DFT results

ordered Mg0.25Hg0.25Zn0.5Te (space group P-4m2) / DFT-PBEsol / lowest ω_opt(Γ) (< 0 if imaginary) 27.74 1/cm
Pd3ScAl2 (space group P4/mmm) / DFT-PBEsol / C33 240.7 GPa / C44 71.35 GPa / directionally averaged bare plasma frequency 5.753 eV / unscreened plasma energy in the basal plane 6.302 eV / intraband plasma frequency ωp (E ∥ c) 4.457 eV / directionally averaged resistivity–mean free path product 10.57 10⁻¹⁶ Ω m²